First-principles data

We ran LAK on r2SCAN geometries on a Ga atom (with a share of the trapped electrons; neighbours O at 1.91, 1.92, 1.99 and 2.01 Å; nearest metal Ga at 2.80 Å; 1.83 Å from the defect) at an O vacancy holding one H (charge -1; as H on metal; the missing O was bonded to 4 Ga; nearest metals Ga at 1.4 Å, Ga at 1.8 Å, Ga at 2.3 Å, Ga at 2.5 Å and Ga at 3.3 Å) in In-Ga-O in the amorphous phase (In:Ga at. ratio 1:5) (remark: such values missed their lab check; a learned potential made the glass; it may ionize in a larger cell; metals trap two of the electrons, and in HSE06 such forms are almost never as stable as charge +1) and found that its ⁷¹Ga QCC (C_Q) is 18.3 MHz and its EFG tensor asymmetry is 0.55. We ran r2SCAN+rVV10 on rescaled r2SCAN geometries on N trapped at a vacancy of V in V2AlC (space group P63/mmc) (N next to 3 Al and 2 V, including the vacancy's formation, N taken from NH3 with release of H2, removed V referred to the pure element) (remark: not checked against measurements) and found that its solution energy without ZPE correction is 3.84 eV and its solution energy including r2SCAN zero-point energy is 3.43 eV. We ran rev-vdW-DF2 on SiH₂I₂(ads) → SiH₂I(ads) + I(ads) over Si-precovered (14.4 per nm²) Ru/Si-terminated RuSi(110) of the CsCl type (surface cell area 0.97 nm²) (remark: not checked against measurements; the surface itself rearranges) and found that its reaction energy for separately adsorbed reactants and products is -0.68 eV. When an O atom (bonded to 1 In and 2 Ga; 3.10 Å from the defect) at an O vacancy (charge 0; the missing O was bonded to 2 Ga and 1 Zn; nearest metals Ga at 1.3 Å, Zn at 1.9 Å, Ga at 2.7 Å, Zn at 2.8 Å and In at 3.4 Å) in amorphous mixed oxide of indium, gallium and zinc in the atomic proportions 2:1:2 is calculated with r2SCAN meta-GGA (remark: such values missed their lab check; a learned potential made the glass; includes a lasting rearrangement of the glass), the oxygen-17 quadrupolar coupling C_Q is 5.55 MHz and the EFG tensor asymmetry is 0.29. When an O atom (bonded to 1 In, 1 Ga and 1 Zn; to 2 In, 1 Ga and 1 Zn without the defect; 1.70 Å from the defect) at interstitial H (charge -1; as a hydroxyl; nearest metals Zn at 2.4 Å, Zn at 2.5 Å, Ga at 2.5 Å, In at 2.8 Å and Ga at 3.0 Å) in amorphous In-Ga-Zn oxide (In:Ga:Zn = 2:1:3) is calculated with HSE06 on r2SCAN geometries (remark: such values missed their lab check; a learned potential made the glass; metals trap two of the electrons, and in HSE06 such forms are almost never as stable as charge +1; includes a lasting rearrangement of the glass), the oxygen-17 quadrupolar coupling C_Q is 2.24 MHz. When a complex of a substitutional Y impurity at the Hf site and a substitutional Ta impurity at the Hf site (Y_{Hf}–Ta_{Hf}) in HfO₂ (space group Pca2₁) (ground-state configuration in each charge state) is calculated with r2SCAN meta-GGA (remark: not checked against measurements), the defect relaxation volume in charge state +1 at E_F = E_VBM is 4.4 Å3 and the relaxation volume in charge state +1 with the Fermi level at the conduction band minimum is 6.2 Å3. We ran r2SCAN meta-GGA on silver interstitial in amorphous Ni₅₀Ta₅₀ (geometry-optimized from the largest cavities, site average) (remark: this method missed its lab check; a learned potential made the glass; single hops understate the barrier to diffusion) and found that its minimum migration energy for one hop is 1.86 eV. When one N2 molecule in glassy ZrSiO₄ (static geometry at the minimum-energy site of one simulation cell, centre 2.25 Å from the closest atom of the guest-free glass, closest contact N···O = 2.49 Å) is calculated with r2SCAN+rVV10 (remark: a learned potential made the glass), the net AIM charge on the molecule is -0.06 e, the guest molecule bond length is 1.110 Å, the Δr_max of the host atoms is 0.26 Å and the strain energy stored in the glass is 0.23 eV. We ran r2SCAN meta-GGA on Li diffusion via vacancies in ZrB₂ (space group P6/mmm) (substitutional on the Zr site, paired with V_Zr) and found that its net atomic charge of Li from Bader analysis, lowest-energy state is 0.88 e, its magnetic moment of the lithium atom in the minimum-energy configuration is 0 Bohr magnetons, its relaxation volume Ω_rel of the lowest-energy state is -6.1 Å3, its nearest lithium-boron separation in the lowest-energy state is 2.52 Å and its nearest lithium-zirconium separation in the lowest-energy state is 3.14 Å. When Sn on Ga's site next to Zn on Ga's site in zinc-blende GaAs (space group F-43m) (charge 0) is calculated with r2SCAN meta-GGA (remark: such values missed their lab check, which had only other elements; one k-point can split like atoms by about 0.3 eV), the average change in gallium 2p binding energy from its perfect-crystal value for 2 atoms 4.5 Å from the defect center (initial-state approximation) is -0.09 eV, the average change in gallium 2p binding energy from its perfect-crystal value for 4 atoms 5.3 Å from the defect center (initial-state approximation) is -0.12 eV and the Ga 2p XPS binding energy shift from the pristine host (initial-state approximation, one atom 6.0 Å away from the defect center) is -0.14 eV. When C on O's site (1.5 Å outside the electrode's outer plane; nearest its centre are C at 0.0 Å, W at 2.0 Å and W at 2.1 Å) in a stack of monoclinic-phase HfO₂(010) capacitor with W(110) electrodes and 5.6 excess O atoms per nm² is calculated with PBEsol on r2SCAN geometries (remark: atoms' shifts narrowly missed their lab check; one small model of the interface), the defect-induced initial-state W 4f CLS of a single atom at 2.0 Å from the centre of the defect is -0.28 eV, the defect-induced initial-state W 4f CLS of a single atom at 2.1 Å from the centre of the defect is -0.01 eV, the defect-induced initial-state Hf 4f CLS of a single atom at 2.2 Å from the centre of the defect is -0.29 eV, the defect-induced initial-state Hf 4f CLS of a single atom at 2.4 Å from the centre of the defect is -0.08 eV, the defect-induced initial-state W 4f CLS of a single atom at 2.5 Å from the centre of the defect is 0.29 eV and the defect-induced initial-state O 1s CLS of a single atom at 2.8 Å from the centre of the defect is -0.04 eV. We ran harmonic transition-state theory on r2SCAN+rVV10//rev-vdW-DF2 on the AlI₂* + NiCl₂* → AlClI₂* + NiCl* step on the (10-11) surface of Ni₂Al₃ with Al termination (remark: the same calculation in rev-vdW-DF2 missed its lab check on barriers; close to its periodic image, so may depend on the cell's size; the barrier may be far too high, as the top wasn't joined to the reactant; no saddle, as the path falls straight to the products) and found that its 200 °C forward rate constant per site at unit coverages, log10(k/s⁻¹) is 6.5, its 300 °C forward rate constant per site at unit coverages, log10(k/s⁻¹) is 7.5, its 400 °C forward rate constant per site at unit coverages, log10(k/s⁻¹) is 8.2 and its log₁₀(k_−1/s⁻¹), reverse step, per site with θ = 1 for each reacting adsorbate, T = 300 °C is 4.9.